Computed values

(101)-oriented α-cristobalite SiO2 with a single-silanol surface concentration of 4.9 × 10¹⁴ cm⁻², C atom (in C8H14HfNO; bonded to 3 H and N; one of 2 alike) of the adsorbed product of the step O-Hf(C5H5)(NMe2)2* + MeOH → O-Hf(C5H5)(NMe2)(OMe)* + HNMe2 (earlier: HfCp(NMe2)3 binds at O-H and loses NMe2 as HNMe2), coverage 0.61 per nm²
functional: r2SCAN on r2SCAN+rVV10 geometries
remark: the product may have lower forms
ground-state q_Bader(C): 0.38 e
Bader charge of C with the core hole (hole charge included): -0.74 e
number of electrons gained by the adsorbate on core-hole formation from Bader analysis, which overestimates the charge transfer: 0.07